First-principles data

With rev-vdW-DF2//r2SCAN+rVV10, we obtain for the reaction MoOF4 → MoF4* + O* on Ru(0001) (clean surface) (A = 1.01 nm² per cell) (remark: r2SCAN+rVV10 missed its lab check on barriers; a lower path may exist; a structure isn't fully relaxed; an unconfirmed saddle) a saddle-point energy relative to the isolated reactants of -1.46 eV.